Calculated properties

Within PET-OMat-S (machine-learned potential), a neutral W-on-Ti antisite in TiW₇ (P2/m, monoclinic) (32-site supercell, μ_Ti at the Ti-rich limit) is found to have a formation energy of 0.16 eV.
Within DFT (PBE), In replacing Ag in AuAg₂ (P-3m1, trigonal) (25% In doping) is found to have a density of states within about 0.4 eV of the Fermi level of 0.295 states/eV per atom.